DFT results

With HSE06, we obtain for ordered W$_{0.5}$Mo$_{0.5}$O$_{3}$ (R3m) ((0001)-plane biaxial strain: -1.5%) a strain along the (0001) plane normal of 1.406 %.